Calculated properties

r²SCAN+rVV10 fit to orders predicts that CrSeI (Pmmn) has a magnon bandwidth from energy mapping of 92 meV, a Curie–Weiss temperature Θ<sub>CW</sub> from exchange parameters fitted to magnetic orderings of 376 K, a Curie temperature T<sub>C</sub> in the mean-field approximation (energy-mapping method) of 376 K and a spin-wave stiffness constant from a fit to the energies of magnetic configurations of 82 meV Å².
r²SCAN+rVV10 fit to orders gives CrSeAt (Pmmn) a magnon bandwidth from energy mapping of 92 meV, a Curie–Weiss temperature Θ<sub>CW</sub> from exchange parameters fitted to magnetic orderings of 381 K and a Curie temperature T<sub>C</sub> in the mean-field approximation (energy-mapping method) of 381 K.
r²SCAN+rVV10 fit to orders predicts that CrITe (P3m1, no. 156) has a magnon bandwidth from energy mapping of 135 meV, a Curie–Weiss temperature Θ<sub>CW</sub> from exchange parameters fitted to magnetic orderings of 518 K and a Curie temperature T<sub>C</sub> in the mean-field approximation (energy-mapping method) of 518 K.
r²SCAN+U fit to orders predicts that rutile-type F<sub>2</sub>Mn has a magnon bandwidth from energy mapping of 9 meV, a Curie–Weiss temperature Θ<sub>CW</sub> from exchange parameters fitted to magnetic orderings of -65 K, a spin-wave velocity v<sub>sw</sub> from exchange constants fitted to different magnetic orders of 2.6 km/s and a mean-field Néel temperature T_N from energy mapping of 77 K. When it is measured, the Curie-Weiss temperature is -82 K (body-centred tetragonal).